First-principles data

compound, space group, system, theory, result, observed
cubic sodium hydride, Fm-3m, "+2% equibiaxial strain in (001), other strain components zero", GGA-PBE, static dielectric constant 11.6, -
rhombohedral InZnScO4, R3m, under uniaxial strain of -2.4% in the [11-20] direction, GGA-PBEsol, lowest optical phonon at the zone centre (negative if imaginary) 78.16 cm⁻¹, -
LaLuAl2O6, I-42m, +1% biaxial strain in the (001) plane, PBE+D4, hole mass (harmonic mean over directions) 1.136 m_e, -
tetragonal ordered Sc0.25Ga0.5Al0.25N, P-42m, -, PET-OMat-S (machine-learned potential), lowest optical phonon at the zone centre (negative if imaginary) 180.4 cm⁻¹, -
hexagonal TaVC2, P-6m2, -, MACE-MPA-0 (machine-learned potential), bulk modulus 340 GPa, -
h-boron nitride, -, under 6 GPa, rSCAN, calculated band gap 3.47 eV, "BN (hexagonal, P63/mmc) at ambient pressure: band gap 6.4 eV (approximate)"
cubic CuFCl, F-43m, -, GGA-PBE, net magnetic moment 0.33 μB/atom, -
BiSbTe3, -, nanosheet, HSE06, calculated smallest direct gap 1.378 eV, -